Simulation summary

Within DFT (PBEsol), Li2Na2O4Ti in C2/m (remark: without LO-TO splitting) is found to have an ω_max(Γ) of 641 cm-1. AsNi5Si in P4/mmm was studied in r2SCAN meta-GGA (remark: without LO-TO splitting), where its ω_max(Γ) equals 329 cm-1.